VZr2Hf2Se10 (C2/m), two-dimensional crystal, layer count 1 | r2SCAN+D3(BJ) | work function φ 5.89 eV
Co2Mn3, thin film exposing the (001) face, thickness ≈ 9 Å, indexed as {11-21} in the underlying hexagonal cell, Ni substituted for the outermost Co | BEEF-vdW (remark: doubtful) | work function φ 4.61 eV